DFT results

| crystal | space group | method | energy of formation [eV per atom] |
|---|---|---|---|
| tetragonal Ta₂NbAl₂ | P4/mbm | r²SCAN | -0.3 |
| monoclinic SrAgAuSnS₄ | C2 | r²SCAN | -0.9 |